First-principles data

Within r²SCAN, hafnium-doped wurtzite Al₀.₇₅Sc₀.₂₅N (6.25% of the cation sites) with 2.08% compensating cation vacancies (cell and ions relaxed to zero stress, one Al₃₂Sc₁₂Hf₃N₄₈ SQS cell, single ferroelectric domain) (remark: the same calculation in r2SCAN+rVV10 missed its lab check) is found to have a piezoelectric constant d33 of 20.0 pm/V, a piezoelectric constant d31 of -6.9 pm/V, a piezoelectric constant d15 of -1.9 pm/V and a piezoelectric constant d33,f of a clamped film (along c) of 12.17 pm/V.
Na-doped wurtzite ZnO with 4.17% cation substitution and compensating O vacancies on 2.08% of O sites (cell and ions relaxed to zero stress, one Zn₄₆Na₂O₄₇ SQS cell, single ferroelectric domain) was studied in r²SCAN (remark: the same calculation in r2SCAN+rVV10 missed its lab check), where its piezoelectric constant d33 equals 13.3 pm/V, its piezoelectric constant d31 equals -6.4 pm/V, its piezoelectric constant d15 equals -13.6 pm/V and its piezoelectric constant d33,f of a clamped film (along c) equals 6.47 pm/V.